Calculated properties

r2SCAN gives an O vacancy near the interface of amorphous Al2O3 on amorphous InGa3Zn2O8 (1.1 Å into the amorphous InGa3Zn2O8 from interface 1, at a site bonded to 2 Ga + 1 In) (remark: one site in one model; one charge is only metastable; the glass itself may hold the carrier; a lower structure may be missing; the same calculation in HSE06 missed its lab check) a +2/0 CTL referenced to the VBM of amorphous InGa3Zn2O8 of 2.52 eV.
r2SCAN gives an O atom (bonded to 1 In and 2 Zn; 1.58 Å from the defect) at interstitial H (charge -1; as a hydroxyl; nearest metals Ga at 2.4 Å, Zn at 2.5 Å, In at 2.5 Å, Zn at 3.0 Å and In at 3.0 Å) in InGaZnO4 in a low-density amorphous state at 4.75 g/cm³ (remark: not checked against measurements; a learned potential made the glass; it may ionize in a larger cell; metals trap two of the electrons, and in HSE06 such forms are almost never as stable as charge +1; without the cell's charged background, about 0.2 eV higher per unit of positive charge; with the core hole its sign may differ) an initial-state O 1s core-level shift (CLS) from the mean O binding energy in the defect-free film of 0.38 eV and an initial-state ΔBE(O 1s) vs. the same atom without the defect of 0.56 eV.
r2SCAN+rVV10 gives an unsupported ultrathin film of rutile-phase TiO2 (P42/mnm) consisting of 6 cation planes parallel to (101) (2 by 1 cell, each surface having taken up 2 NH3 for every 50 Å²) (remark: not checked against measurements) a mean metal–ligand bond length of surface NH3 species attached to 1 metal centre of 2.20 Å, an average Bader charge per surface NH3 with 1 cation neighbor of 0.09 e, a mean bond length of surface oxygen with 2 cation neighbours of 1.87 Å, a Bader partial charge averaged over surface oxygen atoms bridging 2 cations of -1.14 e, a mean bond length of surface oxygen with 3 cation neighbours of 2.01 Å and a Bader partial charge averaged over surface oxygen atoms bridging 3 cations of -1.21 e.
r2SCAN-D4//ωB97X-D3(BJ) predicts that the gas-phase ion-pair formation e⁻ + InCpCl2 → InCl2⁻ + Cp⁺ + e⁻ (remark: not checked against measurements) has a reaction threshold energy from thermochemistry at 0 K of 7.05 eV.
r2SCAN ΔSCF on r2SCAN+rVV10 geometries predicts that a surface O atom (bonded to H and Al, and to Al of the adsorbate; donating an H bond to O; 0.2 Å above the adsorbate-free surface's top heavy atom) beside the adsorbed product of the step O-AlEt2* + H2O → O-AlEt(OH)* + C2H6 (earlier: AlEt3 monomer binds at O-H and loses Et as C2H6) on hydroxylated α-Al2O3(0001), with 15.3 bridging OH per nm² (coverage 0.73 per nm²) (remark: its lab check passed, but had no case like this; the product may have lower forms) has an O 1s BE (vs. E_vac of the adsorbate-free surface, one-point calibration to experiment) of 536.23 eV, an O 1s BE shift from the substrate signal of 1.99 eV, an initial-state contribution to the O 1s core-level shift relative to the substrate peak of 1.44 eV and a final-state contribution to the O 1s core-level shift relative to the substrate peak of 0.55 eV.
PBE0-D3(BJ) predicts that gaseous ZnH(OtBu) has a r(Zn-H) between the central atom and the ligand of 1.497 Å, a r(Zn-O) between the central atom and the ligand of 1.764 Å, an intrinsic atomic orbital partial charge on the central zinc of 1.20 e and an atoms-in-molecules (AIM) charge of the central Zn atom of 0.94 e.
RPBE predicts that Ni_Al at the Σ3 (111)[1-10] STGB in CsCl-type NiAl (0.57 nm² per antisite atom) (remark: not checked against measurements) has a solute binding energy at the most stable site relative to a substitutional site in bulk NiAl, negative if bound of -0.04 eV.
r2SCAN+rVV10 gives m-phase Hf0.75Zr0.25O2 with P21/c symmetry (unstressed, disorder represented by a single Hf24Zr8O64 quasirandom cell) an average transverse effective charge Z*_T of Hf of 5.16 e, an average transverse effective charge Z*_T of Zr of 5.23 e and an average transverse effective charge Z*_T of O of -2.59 e.
HSE06 gives a defect pair of a missing C atom and B at the Si position in 4H-SiC in P6_3mc, no. 186 (C on h and Si on k, m = 0 μB at charge +1, m = 1 μB at charge 0, q = +1 in a metastable configuration) a charge-state transition level (1+/0) referenced to the VBM of 2.11 eV and a charge-state transition level (1+/0) under the CBM of 1.03 eV.
harmonic transition-state theory on r2SCAN+rVV10//rev-vdW-DF2 predicts that chlorine transfer from adsorbed bis(cyclopentadienyl)scandium chloride to adsorbed AlCl2 giving surface-bound ScCp2 and AlCl3 on Al3Sc(111) terminated by aluminum and scandium (remark: the same calculation in rev-vdW-DF2 missed its lab check on barriers) has a log10 of the forward rate constant in s⁻¹ at 200 °C, per site at unit coverages of 7.6, a log10 of the forward rate constant in s⁻¹ at 300 °C, per site at unit coverages of 8.5, a log10 of the forward rate constant in s⁻¹ at 400 °C, per site at unit coverages of 9.1 and a log10 of the reverse rate constant in s⁻¹ at 300 °C, per site at unit coverages of 10.7.
PBEsol predicts that Ru80O20 (amorphous) (melt-quench model) (remark: a learned potential made the glass) has a D(E_F) of 0.87 states/(eV atom).
HISS predicts that Cu at the Si position in alpha-quartz SiO2 in P3_221, no. 154 (spin-polarized, total moment 2 μB at charge state -1 and 1 μB at charge state -2) (remark: such values missed their lab check) has an emission FWHM at 0 K for electron capture in charge state -1 of 0.62 eV and a PL FWHM (0 K, hole capture, initial charge -2) of 0.60 eV.
r2SCAN+rVV10 gives the reaction N-GaMe2* + NH2 → N-GaMe(CH2)* + NH3 (hydrogen abstraction by a radical; following N-H* + GaMe3 → N-GaMe2* + CH4; the grafted Ga is bonded to one N and one NH2 of the surface) on GaN(10-10) passivated with one NH2 group per top-layer Ga and one H atom per top-layer N (periodic cell with a 0.99 nm² cross section) (remark: no other adsorption site was searched) a zero-point energy correction to the adsorption energy before reaction of 0.03 eV.
rev-vdW-DF2//r2SCAN+rVV10 predicts that the reaction [C2H3O2]* + HfI4 → I* + [C2H3O2]HfI3* at a full inhibitor layer of acetic acid (bound by AcOH → C2H3O2* + ½ H2; 6.7 per nm²), less one molecule per cell, on clean Cu(111) (lateral cell area: 1.48 nm²) (remark: not checked against measurements) has a ΔE_r for forming the adsorbed products from the non-interacting reactants of -2.36 eV.
HSE06 on r2SCAN+rVV10 geometries predicts that a free-standing (101) film of 7 cation layers cut from polar orthorhombic (Pca21) ZrO2 (polar axis c, bare) (remark: not checked against measurements; includes the effect of the field from its faces' net charge; it may have no barrier to the lower form; only metastable) has a surface excess energy per unit area relative to the parent crystal, averaged over both sides of 1.768 J/m² and an E_rel (reference: bulk monoclinic P21/c) of 647.3 meV per cation.
rev-vdW-DF2 predicts that gaseous Zr(C6H6NO)2(NMe2)2 (C6H6NO has SMILES Cc1cccc([O-])n1) (from the crystal with space group P-1, 2 formula units per primitive cell, hypothetical packing copied from the Ti analogue) has a permanent dipole moment of 3.04 D, a mean Zr-O bond length of 2.167 Å and a mean Zr-N bond length of 2.222 Å.